Calculated properties

crystal & symmetry & case & method & remark & result \\
\hline
HfSe2 & - & sheet & vdW-DF3-opt1 & - & IP 5.79 eV \\
Nb3Te & Pm-3n & Cd substituting for Nb, 1 in 24 & r2SCAN meta-GGA & - & energy of substitution 2.59 eV \\
(110)-oriented rutile molybdenum dioxide surface & - & film thickness 13.1 Å & PET-OMat-S (machine-learned potential) & - & surface energy per unit area 1.15 J m⁻² \\
(11$\bar{2}$0)-oriented AlBN$_{2}$ surface & R3m & film thickness 5.7 Å & PET-OMAD-S (machine-learned potential) & - & surface energy per unit area 0.91 J m⁻² \\
BaMg3 & Fm-3m & - & r2SCAN+SOC & doubtful: it includes the strain energy of another functional's geometry & E$_{form}$ -0.01 eV per atom \\
monoclinic AlGeLaO₅ & C2/c, #15 & - & HSE06 hybrid DFT & - & volume 12.0 Å3/atom \\
Sc$_{2}$ZrPd & P4/mmm & - & r2SCAN meta-GGA & - & electronic DOS in a window of about ±0.2 eV centered on the Fermi energy 1.062 states/eV per atom; Fermi-surface average of v$_{F}$ 3.092 10⁵ m/s \\
Ag$_{4}$CuIn & P3m1 & neutral v$_\text{In}$ defect, periodic cell with 24 atoms & r2SCAN+SOC & - & electronic DOS in a window of about ±0.4 eV centered on the Fermi energy 0.300 states/eV per atom \\